Simulation summary

Task: estimate the HSE06 on r2SCAN geometries result for an O atom (bonded to 3 Ga; 3.07 Å from the defect) at an O vacancy holding two H (charge +2; as one H on metal and a hydroxyl; the missing O was bonded to 1 In and 2 Ga; nearest metals In at 1.8 Å, Ga at 1.8 Å, Ga at 2.7 Å, Ga at 2.9 Å and Ga at 3.5 Å) in amorphous In-Ga-O with In:Ga = 3:1 (remark: such values missed their lab check; a learned potential made the glass).
Answer: nuclear quadrupole coupling constant C_Q of ¹⁷O 7.24 MHz

Q: What does r2SCAN+rVV10 give for benzotriazole adsorbed on amorphous SiO2 with 4.1 Si-CH3 per nm² (intact molecule, surface coverage 0.69 nm^-2) (remark: one small patch, and a learned potential made the glass)?
A: The shortest N-H···O hydrogen bond length, from adsorbate H to acceptor O is 2.19 Å.

Q: What does ωB97M-V//ωB97X-D3(BJ) give for the gas-phase dissociation SbCl2(SMe) → SbCl2 + SMe (remark: not checked against measurements)?
A: The bond dissociation energy at 0 K is 2.49 eV.

Q: What does r²SCAN give for a Zn atom (bonded to 4 O at 1.92 to 2.12 Å) in amorphous In-Ga-Zn-O (In:Ga:Zn = 1:3:6) (pristine structure from quench run 3) (remark: such values missed their lab check; a learned potential made the glass)?
A: The C_Q (e²qQ/h) of ⁶⁷Zn is 27.6 MHz and the ηQ is 0.56.

Q: What does ωB97M-V/SMD//B3LYP-D4 with no outer waters give for [MoO₂(C₂H₂O₄)(C₂O₄)(OH)]⁻ in aqueous solution (distorted octahedral, singlet, ligand bound by 3 carboxyl O, protonated at carboxyl O ×2; ligand, in any protonation state: oxalate)?
A: The IAO net charge q(Mo) is 1.87 e, the total IAO charge on coordinated C₂O₄ is -1.33 e, the total IAO charge on coordinated C₂H₂O₄ is -0.03 e, the mean IAO partial charge per oxo oxygen is -0.58 e, the hydroxide ligand IAO charge is -0.36 e and the intrinsic atomic orbital (IAO) charge of the most positive hydrogen is 0.443 e.

Q: What does r²SCAN give for polar orthorhombic (Pca21) HfO2 with Al on 12.5% of the cation sites and compensating vacancies on 3.12% of the O sites (stress-free, one quasi-random Hf28Al4O62 cell, uniform polarization reversal with oxygen crossing the cation planes, through Pbcm) (remark: the same calculation in r2SCAN+rVV10 missed its lab check; a more distorted form of the stress-free polar phase is lower; real films switch at far lower fields)?
A: The ideal coercive field from the steepest point of the switching energy profile, forward is 21.2 MV/cm and the intrinsic coercive field from max. dE/dP along the path, backward switching is 18.2 MV/cm.

Task: estimate the harmonic transition-state theory on RPBE//rev-vdW-DF2 result for Al(CH₃)Cl₂* ⟶ Al(CH₃)Cl* + Cl* at the Al-terminated (110) facet of γ-phase TiAl.
Answer: log10 of the forward rate constant in s⁻¹ at 200 °C 10.5, log10 of the forward rate constant in s⁻¹ at 300 °C 11.0, log10 of the forward rate constant in s⁻¹ at 400 °C 11.3, log10(k_rev/s⁻¹) at 300 °C, per site at unit coverages 11.8 and log10 of the reactive uptake coefficient per gas-surface collision at T = 300 °C 0.0

Q: What does HSE06 (partly with r2SCAN force constants) + T-matrix and Boltzmann transport give for the Si_Al defect in zinc-blende AlP (F-43m) ([defect] = 1×10²⁰ cm⁻³, q = +1, ignoring scattering from mobile carriers) (remark: the same calculation in r2SCAN missed its lab check on dopants that give free carriers; the defect's scattering is probably a little low)?
A: The 200 K lattice thermal conductivity is 147 W/mK, the 400 K lattice thermal conductivity is 63.6 W/mK and the 600 K lattice thermal conductivity is 40.3 W/mK.

Task: estimate the rev-vdW-DF2 result for Cl in place of one Mo atom 4.1 Å below the Si-terminated Mo3Si(110) surface.
Answer: Δz of Cl from the topmost clean-surface atoms (positive outward) -4.26 Å, displacement Δr of Cl from its nominal lattice site 0.71 Å, minimum Cl–Mo interatomic distance 2.37 Å, minimum Cl–Si interatomic distance 2.55 Å, Bader net atomic charge Q(Cl) -0.76 e and Δr_max (host atoms) 0.38 Å

Task: estimate the PBEsol on rescaled r2SCAN geometries result for Ru₂Si (Pnma).
Answer: Fermi-level density of states D(EF) of the bulk crystal 0.737 states/(eV atom)

Task: estimate the PBE0-D3(BJ)/SMD//B3LYP-D4 result for the breaking of the Ti-O bond in a cluster model of TiO₂, Ti(OH)₃-OTi(OH)₃, by aqueous H₂O₂ along a pathway that preserves the latter's O-O bond (plus 3 explicit H2O, etchant conc. 1 M, route beginning with attachment of the incoming group to the metal) (remark: this method missed its lab check; the metal has fewer neighbors than in many solids, so may react far more easily than its film; the metal may hold too few waters; ωB97M-V's barriers on metals are below measured ones; forms with a further bridge, which can be much lower, were left out).
Answer: Gibbs free energy of activation ΔG‡ at 25 °C for the greatest climb from the reactants or any previously reached minimum 49.5 kJ mol⁻¹ and log10 of the reaction rate per bond in 1/s from the Eyring equation at 25 °C with 1 M etchant 4.1

Task: estimate the r²SCAN result for a Zn atom (bonded to 4 O at 1.90 to 1.94 Å) in amorphous In-Ga-Zn oxide (In:Ga:Zn = 3:1:2) (defect-free, quenched sample 5) (remark: such values missed their lab check; a learned potential made the glass).
Answer: C_Q (e²qQ/h) of ⁶⁷Zn 13.2 MHz and ηQ 0.84

Q: What does ωB97M-V//ωB97X-D3(BJ) give for the gas-phase ligand exchange Si(CH3)3(N(CH3)2) + Si2H6 → SiH(CH3)3 + CH3N(CH3)SiH2SiH3 (remark: not checked against measurements)?
A: The activation enthalpy at 298 K relative to the separated reactants on the singlet surface is 118.7 kJ mol⁻¹.

Q: What does HSE06 ΔSCF on r2SCAN+rVV10 geometries give for a C atom (in C4H11NSi; bonded to 3 H and Si) of reacted SiMe3(NMe2) (split into C4H11NSi (on N and Si), H (on N) and CH3 (on Si)) on bare (0001) face of beta-Si₃N₄ (adsorbed at an areal density of 0.67/nm²) (remark: not checked against measurements; the surface is metastable, as it has a lower form; other products may be lower)?
A: The C 1s BE shift referenced to C attached to 3 H and one Si in TMSDMA vapor is 0.64 eV.

Task: estimate the r2SCAN+rVV10 result for the initially bare NiSi(010) surface (Pnma, shortest axis b) at an adsorbed I coverage of 10.6 nm⁻² (1.13 nm² surface cell) (remark: a rebuilt layer, which a real surface needn't reach; from a provisional projection; the starting surface has a lower form).
Answer: pre-modification mean ICOHP of the back bonds to Si that survive, at surface Ni that becomes bonded to 1 added I -2.10 eV and mean ICOHP per intact Ni–Si back bond in the modified surface, surface Ni carrying 1 added I -2.32 eV

Task: estimate the r2SCAN+rVV10 result for isolated Pt atom on defective free-standing ML InSe (one V_Se, upper face) (at the highest point of the minimum-energy path through the sheet).
Answer: E_def of the sheet 1.01 eV

Task: estimate the LAK on r2SCAN geometries result for an O atom (bonded to 2 In and 1 Ga; to 3 In and 1 Ga without the defect; 3.08 Å from the defect) at an O vacancy (charge +2; the missing O was bonded to 2 In and 1 Ga; nearest metals Ga at 2.1 Å, In at 2.4 Å, In at 2.8 Å, Ga at 3.5 Å and In at 3.8 Å) in a-InGaZnO₄ cooled at a rate of 270 × 10¹² K/s (remark: such values missed their lab check; a learned potential made the glass; includes a lasting rearrangement of the glass).
Answer: nuclear quadrupole coupling constant C_Q of ¹⁷O 3.36 MHz

Task: estimate the r2SCAN-D4/SMD//B3LYP-D4 result for the aqueous cleavage of the Si-Si bond of Si(OH)3-SiH3 (a cluster model of silicon) by water (helped by ethylenediamine) (3 further explicit waters, etchant at 1 mol/L, associative path) (remark: this method missed its lab check).
Answer: ΔG_TS4 relative to the sum of the isolated reactants (H transfer, T = 25 °C) -7.5 kJ mol⁻¹ and ΔG(separated reactants → product complex) at 25 °C -112.7 kJ mol⁻¹

Task: estimate the r2SCAN on r2SCAN+rVV10 geometries result for a C atom (bonded to 3 H and C) of intact adsorbed RuCpEt(CO)2 on bare Ru(0001) slab (adsorbed at an areal density of 0.99/nm²) (remark: at best metastable, as a reacted form is lower).
Answer: Q_Bader of C (ground state) 0.02 e

Q: What does r²SCAN give for Co migration by the interstitial mechanism in hexagonal La2O3 (P-3m1) (path: the lowest for long-range travel within one plane, charge 0) (remark: a rival form or path lies close; the supercell may bias an open shell's anisotropy; not checked against measurements)?
A: The ∂Em/∂ε_biax in the (001) plane, tensile strain positive is 151 meV/%, the lowest (signed) strain coefficient of the migration energy among orientations, under uniaxial tension along [100] is 7 meV/% and the highest change in migration barrier per unit tensile strain over all orientations, uniaxial stress along [100] is 66 meV/%.

Q: What does ωB97M-V//ωB97X-D3(BJ) give for the gas-phase dissociative electron attachment e⁻ + Mo(MeCp)(CO)2 → Mo(CO)2 + MeCp⁻ (remark: not checked against measurements; a ground state's spin is unsure)?
A: The thermochemical threshold at 0 K is 2.85 eV.

Task: estimate the r2SCAN+rVV10 result for the band of the antisymmetric C-H stretch of CH3 bonded to Si (the lower in wavenumber of 2 such; 2 modes per cell) at the reacting site after the step SiMe3(NMe2) → SiMe3* + NMe2* on bare α-Al₂O₃(0001) slab (cell area 1.4 nm²) (remark: such values missed their lab check in r2SCAN+rVV10; the product may have lower forms).
Answer: harmonic vibrational frequency (intensity-weighted average) 3088 cm-1, fundamental frequency in the Morse oscillator model 2961 cm-1 and harmonic vibrational frequency upon H-to-D isotopic substitution 2283 cm-1

Q: What does optB88-vdW//rev-vdW-DF2 give for the reaction CoCp2(g) + AlI3(g) + 5 H2(g) → CoAl(s) + 2 CH3CHCH2(g) + 2 C2H4(g) + 3/2 I2(g) (remark: this method missed its lab check, putting depositions too far uphill)?
A: The reaction energy (electronic) is -0.47 eV, the free energy of reaction, ΔGr, at 200 °C and a partial pressure of 1 bar for each gas is 0.72 eV, the free energy of reaction, ΔGr, at 300 °C and a partial pressure of 1 bar for each gas is 0.79 eV and the free energy of reaction, ΔGr, at 400 °C and a partial pressure of 1 bar for each gas is 0.89 eV.

Q: What does harmonic transition-state theory on r2SCAN+rVV10//rev-vdW-DF2 give for the reaction Cu(hfac)2* → Cu(CF3C(O)CC(CF3)O)(hfac)* + H* on Al-terminated θ-CuAl2(001) precovered with 3.8 C2H5 per nm² (1.83 nm² cell, hfac: hexafluoroacetylacetonate) (remark: the same calculation in rev-vdW-DF2 missed its lab check on clean surfaces' barriers; the barrier may be too high, as the path starts above the reactants' lowest state; the layer rearranges into a higher form than its reference, and a lower one may exist; may be too fast, as any rise to the separated fragments isn't counted)?
A: The log10 of the reactive sticking coefficient at 300 °C, neglecting site blocking by the layer is 0.0.

Q: What does RPBE on r2SCAN+rVV10 geometries give for a lone K atom on free-standing graphene with a six-atom hole made by deleting a single ring (remark: not checked against measurements; leaving the opening costs more)?
A: The through-sheet diffusion barrier from where the atom lands is 0.19 eV.

Q: What does DD-PBE0 on HSE06 geometries give for Cr on Ga's site in β-Ga2O3 (C2/m) (charge +2, spin 1/2, on the Ga site with 4 O at a mean 1.84 Å, about Cs symmetry, nucleus: Ga with 6 O at 1.91 to 2.13 Å, 3.44 Å from the atom with the most spin, mean of 2 alike) (remark: the isotropic part lacks core polarization)?
A: The ⁶⁹Ga isotropic hyperfine coupling is 27.3 MHz and the dipolar hyperfine coupling T(⁶⁹Ga) (A∥ = A_iso + 2T) is 2.00 MHz.

Q: What does optB88-vdW//r2SCAN+rVV10 give for the reaction MoO2Cl2 → MoO2Cl* + Cl* at a full inhibitor layer of 3-hexyne (bound by hexyne → C6H9* + ½ H2; 3.4 per nm²), less one molecule per cell, on W(110) (clean surface) (1.48 nm² supercell) (remark: not checked against measurements)?
A: The energy change of reaction from isolated reactants to adsorbed products is -4.53 eV.

Q: What does binary-encounter-Bethe (BEB) theory on Hartree-Fock orbitals with an ωB97M-V threshold give for gaseous SnBr2I (name: dibromoiodotin) (remark: not checked against measurements)?
A: The maximum total electron ionization cross section σ_max is 16.5 Å² and the electron energy at the ionization cross section maximum is 58 eV.

Task: estimate the HSE06 on r2SCAN+rVV10 geometries result for a free-standing (011) film of 3 cation layers cut from monoclinic (P21/c) Hf0.5Zr0.5O2 (Hf and Zr in alternate planes, bare) (remark: not checked against measurements).
Answer: surface energy γ (mean of both faces) 1.6 J/m², E − E(bulk monoclinic P21/c) 1261.3 meV per cation and absolute electrostatic potential energy difference between the vacuum regions on either side of the slab 0.80 eV

Task: estimate the RPBE//r2SCAN+rVV10 result for the reaction Zr(CF3COO)2* + F* + CF3COOH(g) → Zr(CF3COO)3* + HF(g) at a top Zr atom (originally bonded to 6 F) on β-ZrF₄ (100) surface (1.54 nm² surface cell) (remark: not checked against measurements).
Answer: reaction energy of the ligand's uptake 0.87 eV

Task: estimate the scalar-relativistic r2SCAN result for a neutral H atom interacting with a neutral Br atom in vacuum (lowest electronic state found, unrestricted calculation).
Answer: number of excess majority-spin electrons at a distance of 0.6 Å 0.00, number of excess majority-spin electrons at a distance of 0.7 Å 0.00, number of excess majority-spin electrons at a distance of 0.8 Å 0.00, number of excess majority-spin electrons at a distance of 0.9 Å 0.00, number of excess majority-spin electrons at a distance of 1 Å 0.00 and number of excess majority-spin electrons at a distance of 1.1 Å 0.00

Q: What does r2SCAN+rVV10 give for the reaction [C2H5O]* + Hf(NMe2)4 → NMe2* + [C2H5O]Hf(NMe2)3 (Hf(NMe2)4 = tetrakis(dimethylamido)hafnium) at a full inhibitor layer of ethanol (bound by EtOH + OH* → C2H5O* + H2O; 5.6 per nm²) on Cu₂O(100) with bridging OH at an areal density of 5.6/nm², standing in for copper's native oxide (1.43 nm² supercell) (remark: not checked against measurements)?
A: The overall energy change of reaction from isolated reactants to isolated products is 0.40 eV.